First-principles data

Calculations on a neutral vacancy on the oxygen sublattice (V$_{\mathrm{O}}$) in LaY$_{2}$InO (P4/mmm, no. 123) (30-site supercell) with PBEsol yield a density of states N(E) averaged over approximately E$_{F}$ ± 0.4 eV of 0.687 states/eV per atom.
With HSE06, we obtain for gallium incorporated on the manganese sublattice (Ga$_{\mathrm{Mn}}$) in L12 MnPt$_{3}$ (1/8 substitution) a density of states N(E) averaged over approximately E$_{F}$ ± 0.4 eV of 0.509 states/eV per atom, a DOS spin polarization near E$_{F}$ of 8.85 %, a net spin magnetization integrated over the cell of 35.72 μB and a maximum spin magnetic moment on a single atom of 4.354 μB.
Calculations on zinc incorporated on the gallium sublattice (Zn$_{\mathrm{Ga}}$) in Ti$_{4}$GaC$_{2}$S (P$\bar{6}$m2, no. 187) (1/4 substitution) with rev-vdW-DF2 yield a density of states N(E) averaged over approximately E$_{F}$ ± 0.4 eV of 0.401 states/eV per atom.
Calculations on La$_{2}$Ir$_{5}$Ni$_{5}$ (Pmmm, no. 47) with r2SCAN yield a density of states N(E) averaged over approximately E$_{F}$ ± 0.4 eV of 0.889 states/eV per atom.
With MN12-SX, we obtain for a neutral vacancy on the hafnium sublattice (V$_{\mathrm{Hf}}$) in YHfSb (P4/nmm, no. 129) (24-site supercell) a density of states N(E) averaged over approximately E$_{F}$ ± 0.4 eV of 0.581 states/eV per atom.
With HSE06, we obtain for a neutral vacancy on the germanium sublattice (V$_{\mathrm{Ge}}$) (9-fold site) in TiNbGe (P$\bar{6}$2m, no. 189) (27-site supercell) a density of states N(E) averaged over approximately E$_{F}$ ± 0.4 eV of 0.401 states/eV per atom.
Calculations on a neutral native lanthanum interstitial (La$_{\mathrm{i}}$) in LaRuNAs (P4/nmm, no. 129) (32-site supercell) with r2SCAN+D3(BJ)-ATM yield a density of states N(E) averaged over approximately E$_{F}$ ± 0.4 eV of 0.277 states/eV per atom.
Calculations on tin incorporated on the copper sublattice (Sn$_{\mathrm{Cu}}$) in Pt$_{7}$Cu (Fm$\bar{3}$m, no. 225) (doped with 25% tin) with SOGGA11 (remark: doubtful) yield a density of states N(E) averaged over approximately E$_{F}$ ± 0.4 eV of 1.109 states/eV per atom.
With PBEsol, we obtain for a neutral Cu vacancy (next to 12 Cu) in RuCu5 (C2/m) (30-atom cell) a density of states N(E) averaged over approximately E$_{F}$ ± 0.4 eV of 0.551 states/eV per atom.
With LDA, we obtain for a neutral aluminum-on-calcium antisite (Al$_{\mathrm{Ca}}$) (13-fold site) in Ca$_{3}$Ga$_{4}$Al$_{2}$ (C2/m, no. 12) (27-site supercell) a density of states N(E) averaged over approximately E$_{F}$ ± 0.4 eV of 0.405 states/eV per atom.
With HSE06, we obtain for a neutral vacancy on the tin sublattice (V$_{\mathrm{Sn}}$) in Pt$_{9}$InSn$_{2}$ (P4/mmm, no. 123) (24-site supercell) a density of states N(E) averaged over approximately E$_{F}$ ± 0.4 eV of 0.533 states/eV per atom.
Calculations on zinc incorporated on the niobium sublattice (Zn$_{\mathrm{Nb}}$) in A15 Nb$_{3}$In (1/24 substitution) with r2SCAN yield a density of states N(E) averaged over approximately E$_{F}$ ± 0.4 eV of 1.010 states/eV per atom.
With r2SCAN, we obtain for zinc incorporated on the arsenic sublattice (Zn$_{\mathrm{As}}$) in ThCr2Si2-type BaRu$_{2}$As$_{2}$ (I4/mmm, no. 139) (doped with 10% zinc) a density of states N(E) averaged over approximately E$_{F}$ ± 0.4 eV of 0.443 states/eV per atom.
Calculations on Ru substituting for Fe in FePd6In (P4/mmm) (1 in 4) with PBEsol yield a density of states N(E) averaged over approximately E$_{F}$ ± 0.4 eV of 0.831 states/eV per atom, a DOS spin polarization near E$_{F}$ of -16.56 %, a net spin magnetization integrated over the cell of 15.24 μB and a maximum spin magnetic moment on a single atom of 3.347 μB.
Calculations on magnesium incorporated on the indium sublattice (Mg$_{\mathrm{In}}$) (4-fold site) in In$_{2}$Ga$_{2}$N$_{3}$As (R3m, no. 160) (1/8 substitution) with HSE06 yield a density of states N(E) averaged over approximately E$_{F}$ ± 0.4 eV of 0.051 states/eV per atom.
Calculations on a neutral vacancy on the silver sublattice (V$_{\mathrm{Ag}}$) (site 1 of 3) in Ba$_{2}$Ag$_{4}$Zn$_{3}$Ga (P$\bar{4}$m2, no. 115) (30-site supercell) with vdW-DF2 yield a density of states N(E) averaged over approximately E$_{F}$ ± 0.4 eV of 0.551 states/eV per atom.